Computed values

CaAgI₃ (calcium silver iodide) (space group R3̄, #148) by DFT-r2SCAN => shear modulus μ 5 GPa, Young's modulus (Y) 13 GPa